* NbPBr (space group P-6m2): PBE+D3(BJ) DOS within ~0.4 eV of EF 0.684 states/eV per atom